Ag₄La₃Si₄ (Immm, orthorhombic) by r²SCAN => incompressibility 87 GPa
antiperovskite Sc3InN (Pm-3m), (100) surface by RPBE => ΔE_ads of undissociated H₂ at the RPBE level -0.18 eV
AlNbNi₂ (Fm3̄m, cubic), Heᵢ by r²SCAN => interstitial helium binding energy -4.31 eV, excess volume of the cell with one added He atom over the pristine cell 9.7 Å3, He-induced change in net cell magnetic moment (one atom added) 0.00 μ_B
GdNbO4 (C2/c) by r2SCAN+rVV10 => magnetic moment 0.00 μB per atom
TlCaBr3 (Cmcm) by r²SCAN => ΔE_f -1.81 eV/atom
Cu6MgS6 (R-3m) by r²SCAN => ρ 4.63 g/cm3, E_compound − E_competing phases 31 meV per atom, E_coh per atom 3.76 eV/atom, D(E_F) 0.38 per eV per atom
Pt₅Si₁₂Sr (C2/m, monoclinic) by r²SCAN => ΔE_f -0.50 eV/atom
Ga₂Li₆Mg (P3̄m1, trigonal) by r2SCAN+rVV10 => incompressibility 30 GPa
CdS₃Zn₂ (Cc, monoclinic), (101) surface by r²SCAN => γ_surf 0.51 J/m2
La₃O₂Sn (I4/mmm, tetragonal), (100) surface by r²SCAN => γ_surf 0.83 J/m2
As₃Cd₂PSn₂ (C2, monoclinic), (001) surface by r²SCAN => γ_surf 0.61 J/m2
Ruddlesden–Popper Al₂Nd₂O₇Sr, (101) surface by r²SCAN => γ_surf 1.52 J/m2
Hf₁₂O₃₂Sn₃Tc (C2, monoclinic) by r²SCAN => calculated bandgap energy 2.42 eV
B₂MoNb₂ (P4/mbm, tetragonal) by PBEsol => G-modulus 197 GPa, Young modulus 480 GPa
BiPt2Te3 (P-3m1) by r²SCAN => G-modulus 26 GPa, Young modulus 68 GPa
Co₂La₃Sn₇ (Cmmm, orthorhombic) by PBEsol => mean specific surface energy of the Wulff polyhedron 0.96 J/m2, flatness of the minimum-surface-energy crystal shape 1.045, degree of elongation of the equilibrium particle shape 1.05, Wulff crystal sphericity 0.93, formation energy E_f of 5 nm NPs -0.435 eV/atom